First-principles data

crystal  symmetry  functional  remark  result
CuSn2  Fm-3m  GGA-PBEsol  -  G_VRH 12.44 GPa; E_VRH 35.36 GPa; elastic constant C11 117.5 GPa; elastic constant C12 53.11 GPa; elastic constant C44 5.75 GPa; Voigt-Reuss-Hill Poisson ratio ν_VRH 0.421
In₃Ga₂As₄P  Cm, no. 8  MACE-MPA-0 (machine-learned potential)  -  G_VRH 25.59 GPa; E_VRH 66.87 GPa; highest Γ-point phonon frequency of the simulation cell 310.4 cm-1; excess enthalpy over a mechanical mixture of Imm2 Ga₅As₄P and Imm2 In₅As₄P 18.42 meV atom⁻¹; Voigt-Reuss-Hill Poisson ratio ν_VRH 0.307; Vickers hardness predicted by an empirical model 3.864 GPa
Nb₂TaIr  P4₂/mmc, no. 131  PET-MAD-S 1.6 (machine-learned potential)  -  G_VRH 76.98 GPa; E_VRH 202.1 GPa; elastic constant C11 313.0 GPa; elastic constant C12 122.5 GPa; elastic constant C13 111.9 GPa; elastic constant C33 297.9 GPa
MgHg₄S₄Se  R3m, no. 160  PET-OMAD-S (machine-learned potential)  -  G_VRH 12.97 GPa; E_VRH 36.09 GPa; elastic constant C11 75.49 GPa; elastic constant C12 51.51 GPa; elastic constant C13 40.97 GPa; elastic constant C33 81.86 GPa
SrLaAg2P2  P-3m1  PET-MAD-S 1.6 (machine-learned potential)  -  G_VRH 32.36 GPa; E_VRH 83.05 GPa; elastic constant C11 119.8 GPa; elastic constant C12 50.84 GPa; elastic constant C13 42.70 GPa; elastic constant C33 77.96 GPa
Cu₂NiPt  P4/mmm, no. 123  EAM (force field)  -  G_VRH 58.97 GPa; E_VRH 159.5 GPa; elastic constant C11 229.3 GPa; elastic constant C12 172.0 GPa; elastic constant C13 154.8 GPa; elastic constant C33 208.1 GPa
RbSrBiBr6  P312  optPBE-vdW  -  G_VRH 4.22 GPa; E_VRH 11.45 GPa; elastic constant C11 23.73 GPa; elastic constant C12 15.02 GPa; elastic constant C13 9.71 GPa
SrTl₂Sb₂  R3̄m, no. 166  PET-OMat-S (machine-learned potential)  -  G_VRH 14.41 GPa; E_VRH 36.84 GPa; elastic constant C11 53.35 GPa; elastic constant C12 15.57 GPa; elastic constant C13 17.40 GPa; elastic constant C33 42.45 GPa
Zn₅S₃Te₂  R3m, no. 160  GGA-PBEsol  -  G_VRH 28.78 GPa; E_VRH 74.95 GPa; elastic constant C11 107.2 GPa; elastic constant C12 41.59 GPa; elastic constant C13 37.38 GPa
TaNbO₂Br₄I₂  Cm, no. 8  SevenNet-l3i5+D3(BJ) (machine-learned potential)  -  G_VRH 9.65 GPa; E_VRH 25.33 GPa; highest Γ-point phonon frequency of the simulation cell 376.1 cm-1; Voigt-Reuss-Hill Poisson ratio ν_VRH 0.313
Gd₃InO  P4̄m2, no. 115  SevenNet-l3i5 (machine-learned potential)  -  G_VRH 34.49 GPa; E_VRH 89.19 GPa; highest Γ-point phonon frequency of the simulation cell 256.2 cm-1; Voigt-Reuss-Hill Poisson ratio ν_VRH 0.293; vL (polycrystal) 3.665 km s⁻¹; shear sound speed (polycrystalline) 1.983 km s⁻¹
TaTi₂Mo₃Al₂  C2, no. 5  SevenNet-l3i5 (machine-learned potential)  -  G_VRH 64.16 GPa; E_VRH 170.8 GPa; Voigt-Reuss-Hill Poisson ratio ν_VRH 0.331; vL (polycrystal) 5.595 km s⁻¹; shear sound speed (polycrystalline) 2.815 km s⁻¹; Debye temperature from elastic constants 374.1 K
InGa2P2As  I-4m2  GFN1-xTB (tight binding)  -  G_VRH 32.88 GPa; E_VRH 85.23 GPa; elastic constant C11 118.6 GPa; elastic constant C12 34.72 GPa; elastic constant C13 55.24 GPa; elastic constant C33 99.04 GPa
CsZnInF₆  P312, no. 149  SevenNet-l3i5 (machine-learned potential)  -  G_VRH 11.30 GPa; E_VRH 30.01 GPa; elastic constant C11 58.66 GPa; elastic constant C12 31.77 GPa; elastic constant C13 16.91 GPa; elastic constant C33 32.22 GPa
InAlO₂  P6₃/mmc, no. 194  vdW-DF2  -  G_VRH 68.90 GPa; E_VRH 170.7 GPa; elastic constant C11 225.8 GPa; elastic constant C12 80.89 GPa; elastic constant C13 9.84 GPa; elastic constant C33 329.0 GPa
Pd2AlGa  P4/mmm  PET-OMat-S (machine-learned potential)  -  G_VRH 38.14 GPa; E_VRH 104.8 GPa; elastic constant C11 204.5 GPa; elastic constant C12 85.25 GPa; elastic constant C13 125.6 GPa; elastic constant C33 165.7 GPa
InAlSe₂  C2/m, no. 12  GGA-PBEsol  -  G_VRH 12.52 GPa; E_VRH 31.73 GPa; Voigt-Reuss-Hill Poisson ratio ν_VRH 0.267; vL (polycrystal) 2.989 km s⁻¹; shear sound speed (polycrystalline) 1.685 km s⁻¹; Debye temperature from elastic constants 183.3 K
La2Pt2Hg  Immm  SevenNet-0 (machine-learned potential)  doubtful: it relaxed to a cell whose proportions differ from the given one's by over 8%  G_VRH 10.95 GPa; E_VRH 31.45 GPa; Voigt-Reuss-Hill Poisson ratio ν_VRH 0.436; vL (polycrystal) 2.870 km s⁻¹; shear sound speed (polycrystalline) 0.969 km s⁻¹; Debye temperature from elastic constants 112.6 K
Cu₂B₂SSe₃  C2, no. 5  PET-MAD-S 1.6 (machine-learned potential)  -  G_VRH 50.15 GPa; E_VRH 128.0 GPa; Voigt-Reuss-Hill Poisson ratio ν_VRH 0.276; vL (polycrystal) 5.495 km s⁻¹; shear sound speed (polycrystalline) 3.057 km s⁻¹; Debye temperature from elastic constants 400.9 K
TiMo2AlC2  P63/mmc  SevenNet-0 (machine-learned potential)  -  G_VRH 66.80 GPa; E_VRH 178.5 GPa; elastic constant C11 299.3 GPa; elastic constant C12 136.2 GPa; elastic constant C13 135.8 GPa; elastic constant C33 233.6 GPa
CaLiAs  I4/mmm, no. 139  PET-OMAD-S (machine-learned potential)  -  G_VRH 27.99 GPa; E_VRH 68.84 GPa; elastic constant C11 91.89 GPa; elastic constant C12 26.30 GPa; elastic constant C13 14.12 GPa; elastic constant C33 89.77 GPa
SrIr₃Ga₂  P6/mmm, no. 191  GGA-PBEsol  -  G_VRH 79.76 GPa; E_VRH 206.6 GPa; elastic constant C11 258.4 GPa; elastic constant C12 94.50 GPa; elastic constant C13 130.4 GPa; elastic constant C33 298.0 GPa
Zr4Se3S5  Cm  rVV10  -  G_VRH 23.13 GPa; E_VRH 57.37 GPa; Voigt-Reuss-Hill Poisson ratio ν_VRH 0.240; hole effective mass (harmonic mean over directions) 0.585 m₀
In₅N₂PAs₂  Imm2, no. 44  MACE-MPA-0 (machine-learned potential)  -  G_VRH 27.01 GPa; E_VRH 71.75 GPa; Voigt-Reuss-Hill Poisson ratio ν_VRH 0.328; Vickers hardness predicted by an empirical model 4.079 GPa; vL (polycrystal) 4.296 km s⁻¹; shear sound speed (polycrystalline) 2.173 km s⁻¹